1. LiSr3AuO6 (space group R-3c): r2SCAN meta-GGA energy separation between the two highest valence bands 0.04 eV
2. Bi₂PdBa₄Sb₂ (space group #12): r2SCAN+rVV10 energy separation between the two highest valence bands 0.51 eV
3. C₁₂H₁₂N₂S₂ (space group #14): r2SCAN+rVV10 energy separation between the two highest valence bands 0.00 eV
4. C₈H₁₅Cl₃N₂O₄ (space group #4): r2SCAN+rVV10 energy separation between the two highest valence bands 0.00 eV
5. C24H40N2O4 (space group P-1): r2SCAN+rVV10 energy separation between the two highest valence bands 0.01 eV
6. BaSb₂Se₄ (space group #14): r2SCAN+rVV10 energy separation between the two highest valence bands 0.00 eV
7. C₁₂H₁₆N₂O₄ (space group #14): r2SCAN+rVV10 energy separation between the two highest valence bands 0.00 eV
8. DyRb₃Cl₆ (space group #14): r2SCAN+rVV10 energy separation between the two highest valence bands 0.00 eV
9. HgGeS₃ (space group #2): r2SCAN+rVV10 energy separation between the two highest valence bands 0.15 eV
10. Ga(NH3)3F3 (space group P21/c): r2SCAN+rVV10 energy separation between the two highest valence bands 0.00 eV
11. ScCa₂SbO₆ (space group #12): r2SCAN meta-GGA energy separation between the two highest valence bands 0.14 eV
12. HoPm₂Rb₃Se₆ (space group #12): r2SCAN+rVV10 energy separation between the two highest valence bands 0.00 eV
13. InNaK₂H₆ (space group #225): r2SCAN meta-GGA energy separation between the two highest valence bands 1.46 eV
14. K₂CaCr₂O₈·2H₂O (space group #2): r2SCAN meta-GGA energy separation between the two highest valence bands 0.00 eV
15. PdSrO₃ (space group #63): r2SCAN meta-GGA energy separation between the two highest valence bands 0.40 eV
16. C₁₆H₂₈N₂O₄ (space group #2): r2SCAN+rVV10 energy separation between the two highest valence bands 0.83 eV
17. Cs2ZrIBr5 (space group I4mm): r2SCAN+rVV10 energy separation between the two highest valence bands 0.00 eV
18. YLiRbCl₅ (space group #15): r2SCAN+rVV10 energy separation between the two highest valence bands 0.00 eV
19. ZnI₂O₆ (space group #4): r2SCAN meta-GGA energy separation between the two highest valence bands 0.02 eV
20. Er₂CaS₄ (space group #62): r2SCAN meta-GGA energy separation between the two highest valence bands 0.11 eV
21. Zn3V2O8 (space group C2/c): r2SCAN meta-GGA energy separation between the two highest valence bands 0.01 eV
22. NaBi3O4I2 (space group Amm2): r2SCAN meta-GGA energy separation between the two highest valence bands 0.07 eV
23. Ta₂O₁₄S₃ (space group #33): r2SCAN meta-GGA energy separation between the two highest valence bands 0.00 eV
24. SmLi₂SbS₄ (space group #10): r2SCAN meta-GGA energy separation between the two highest valence bands 1.51 eV
25. SrSn₄P₆O₂₄ (space group #148): r2SCAN meta-GGA energy separation between the two highest valence bands 0.00 eV
26. C₈H₁₈N₂O₄ (space group #12): r2SCAN+rVV10 energy separation between the two highest valence bands 0.07 eV
27. NaH₃F₄ (space group #167): r2SCAN meta-GGA energy separation between the two highest valence bands 0.16 eV
28. PbNa₂O₂ (space group #60): r2SCAN meta-GGA energy separation between the two highest valence bands 0.00 eV
29. Cs(C2HO4)(C2H2O4)·2H2O (space group P-1): r2SCAN+rVV10 energy separation between the two highest valence bands 0.00 eV
30. SrMg₃P₄O₁₄ (space group #14): r2SCAN meta-GGA energy separation between the two highest valence bands 0.00 eV
31. HfPbSi₂O₇ (space group #5): r2SCAN meta-GGA energy separation between the two highest valence bands 0.84 eV
32. Cu2Al2Te3S (space group C2): r2SCAN+rVV10 energy separation between the two highest valence bands 0.12 eV